Simulation summary

Compound  System  Method  Remark  Stable charge with the Fermi level at the VBM of Si0.75Ge0.25 [e]  Stable charge with the Fermi level at the CBM of Si0.75Ge0.25 [e]
regular Si-Si bond with an added H atom near the SiO2/Si0.75Ge0.25(001) interface, Si0.75Ge0.25 strained to Si  distance from interface 1 into the Si0.75Ge0.25: 1.6 Å  r2SCAN meta-GGA  one site in one model; shallow levels aren't counted; its depth differs with its charge  1  -1